crystal & space group & method & result \\
\hline
Ta$_{2}$Tl$_{4}$S$_{11}$ & No. 2 & DFT-r2SCAN & r2SCAN E$_{g}$ w/o SOC 1.60 eV \\
Ni$_{2}$YSi$_{3}$ & No. 139 & DFT-r2SCAN & L* (CIELAB colour) 70; CIE a* 8; color parameter b* -2; CIE 1976 a,b chroma 8 \\